First-principles data

compound, space group, case, method, remark, result
hexagonal sodium tantalum oxide NaTaO2, "P63/mmc, #194", -, LDA (VWN), -, calculated smallest valence-to-conduction band gap at the same k-point 1.383 eV
Zr6N2O, P-31m, -, r2SCAN, -, ρ(300 K) 74.6 uOhm cm
trigonal intermetallic Pt7Ni2, "P-31m, #162", under biaxial strain of +0.8% in the (11-20) plane, r2SCAN, -, magnetic moment per atom 0.45 μ_B/atom
tetragonal KMg4SbBi2, "P4/mmm, #123", -, SevenNet-l3i5 (machine-learned potential), -, ΔEf -0.35 eV per atom
orthorhombic intermetallic Nb3Cr, "Immm, #71", -, HISS, -, calculated band-gap energy 0.00 eV
orthorhombic scandium aluminum nitride Sc2AlN3, "Pmmn, #59", -, r2SCAN, -, B0 227 GPa
tetragonal intermetallic MoRh3Al2, "P4/mmm, #123", -, LDA, -, atomic volume 13.3 Å³/atom
NaRhSe2, R3m, -, r2SCAN, -, atomic volume 22.3 Å³/atom
monoclinic gallium sulfide Ga2S5, "C2/m, #12", -, DD-r²SCANH, -, calculated band-gap energy 2.35 eV
monoclinic NbSi3C4, "Cm, #8", -, r²SCAN+D3(BJ)-ATM, -, ΔEf -0.05 eV per atom
orthorhombic cesium rubidium potassium hydride Cs2RbKH4, "Cmmm, #65", -, r²SCAN+D3(BJ), doubtful, electron effective mass 0.51 m_0
tetragonal intermetallic RuCd2, "P4/mmm, #123", -, PBEsol+DMFT, -, largest local d moment surviving at long times in the paramagnet 0.359 μ_B; max. d-shell μ_inst 1.435 μ_B; quasiparticle mass enhancement 1/Z 1.485
orthorhombic Mo2Nb2CN3, "Pmm2, #25", -, PBEsol, -, atomic volume 10.3 Å³/atom
chalcopyrite silver aluminum telluride, -, -, PBEsol, -, "elastic modulus C44 23.71 GPa; Poisson's ratio (Hill) 0.343; longitudinal wave velocity of the polycrystalline aggregate 3.685 km s⁻¹; speed of sound (shear waves, polycrystal) 1.801 km s⁻¹; Debye characteristic temperature from elastic data 194.0 K"
orthorhombic Y2S2Se, "Immm, #71", -, PBEsol, -, "softest optical mode frequency at q = 0 (negative if unstable) 57.55 1/cm; relative permittivity εr (electronic contribution, averaged over directions) 6.567; mean κ_lat (T = 300 K) 7.276 W/m·K; average lattice thermal conductivity of the isotopically pure crystal at 300 K 7.335 W/m·K; long-wavelength refractive index n∞ averaged over polarisation directions 2.562"
Ge2Sn5C, Pmm2, -, r2SCAN, -, softest optical mode frequency at q = 0 (negative if unstable) -44.23 1/cm